First-principles data

Se1 Si1 in No. 53; HSE06 hybrid DFT; electron Fermi-surface complexity factor calculated with the HSE06 hybrid functional: 3; effective mass m* of electrons along the axis of smallest mass from the HSE06 hybrid functional: 0.23 m_0; effective mass m* of electrons along the axis of largest mass from the HSE06 hybrid functional: 18.81 m_0; minimum vertical separation between the two lowest conduction bands near the CBM (HSE06): 0.75 eV; assured electron complexity factor (HSE06): 3; assured DOS mass m_d* for electrons from HSE06: 0.84 m_0
Ag1 Cd3 Cl8 in No. 12; HSE06 hybrid DFT (remark: without spin-orbit coupling); electron Fermi-surface complexity factor calculated with the HSE06 hybrid functional: 1; effective mass m* of electrons along the axis of smallest mass from the HSE06 hybrid functional: 1.21 m_0; effective mass m* of electrons along the axis of largest mass from the HSE06 hybrid functional: 9.37 m_0; assured electron complexity factor (HSE06): 1; assured DOS mass m_d* for electrons from HSE06: 1.78 m_0; HSE06 minimum same-k energy spacing from the lowest conduction band to the next near the conduction band minimum (up to 5 eV): 4.15 eV
Ba2 Bi1 In1 Se5 in No. 36; HSE06 hybrid DFT; electron Fermi-surface complexity factor calculated with the HSE06 hybrid functional: 1.8; effective mass m* of electrons along the axis of smallest mass from the HSE06 hybrid functional: 0.27 m_0; effective mass m* of electrons along the axis of largest mass from the HSE06 hybrid functional: 3.55 m_0; minimum vertical separation between the two lowest conduction bands near the CBM (HSE06): 0.02 eV; assured electron complexity factor (HSE06): 1.1; assured DOS mass m_d* for electrons from HSE06: 0.51 m_0
As1 P3 Sn2 Zn2 in No. 5; HSE06 hybrid DFT; electron Fermi-surface complexity factor calculated with the HSE06 hybrid functional: 0.9; effective mass m* of electrons along the axis of smallest mass from the HSE06 hybrid functional: 0.10 m_0; effective mass m* of electrons along the axis of largest mass from the HSE06 hybrid functional: 0.11 m_0; minimum vertical separation between the two lowest conduction bands near the CBM (HSE06): 0.42 eV; assured electron complexity factor (HSE06): 0.9; assured DOS mass m_d* for electrons from HSE06: 0.10 m_0
kesterite-type Ag2ZnGeS4; HSE06 hybrid DFT; electron Fermi-surface complexity factor calculated with the HSE06 hybrid functional: 0.9; effective mass m* of electrons along the axis of smallest mass from the HSE06 hybrid functional: 0.21 m_0; effective mass m* of electrons along the axis of largest mass from the HSE06 hybrid functional: 0.21 m_0; minimum vertical separation between the two lowest conduction bands near the CBM (HSE06): 1.48 eV; assured electron complexity factor (HSE06): 0.9; assured DOS mass m_d* for electrons from HSE06: 0.20 m_0
Al3 As2 Cu1 Se2 in No. 115; HSE06 hybrid DFT; electron Fermi-surface complexity factor calculated with the HSE06 hybrid functional: 2.7; effective mass m* of electrons along the axis of smallest mass from the HSE06 hybrid functional: 0.29 m_0; effective mass m* of electrons along the axis of largest mass from the HSE06 hybrid functional: 3.82 m_0; minimum vertical separation between the two lowest conduction bands near the CBM (HSE06): 0.00 eV; assured electron complexity factor (HSE06): 2.6; assured DOS mass m_d* for electrons from HSE06: 0.78 m_0
Ba2OTe in P4/nmm; HSE06 hybrid DFT; electron Fermi-surface complexity factor calculated with the HSE06 hybrid functional: 1.2; effective mass m* of electrons along the axis of smallest mass from the HSE06 hybrid functional: 0.30 m_0; effective mass m* of electrons along the axis of largest mass from the HSE06 hybrid functional: 0.96 m_0; minimum vertical separation between the two lowest conduction bands near the CBM (HSE06): 0.80 eV; assured electron complexity factor (HSE06): 1.2; assured DOS mass m_d* for electrons from HSE06: 0.43 m_0